Within PBEsol on HSE06 bands + spin-orbit coupling, zinc-blende ZnO is found to have an isotropic average of the electron mobility at T = 300 K of 310.1 cm2/V·s, a longitudinal electron mobility (parallel to stress, 300 K) of 310.1 cm2/V·s and an average μe perpendicular to the stress direction at T = 300 K of 310.1 cm2/V·s. As measured, ZnO (P63mc) has an electron mobility of 190 cm²/(V s) (298 K).